Computed values

compound; symmetry; system; theory; remark; result
4H-SiC; P63mc; interstitial B, net spin 0 μB at charge +3 and 1 μB at charge +2, in a metastable form at charge +2; HSE06; "one vibration describes it poorly; such values missed their lab check"; "Huang-Rhys parameter for charge state +3, from the relaxed geometry of charge state +2 15; effective phonon energy ħΩ in charge state +3, along the +3/+2 configuration coordinate 58 meV; effective phonon energy ħΩ in charge state +2, along the +3/+2 configuration coordinate 52 meV; full width at half maximum of the emission band at 0 K for hole capture at charge +2 0.40 eV"
the gas-phase dissociative ionization e⁻ + GaMe3(C2H4) → GaMe2(C2H4)⁺ + CH3 + 2 e⁻; -; -; PBE0-D3(BJ)//ωB97X-D3(BJ); not checked against measurements; thermochemical onset at 0 K 8.50 eV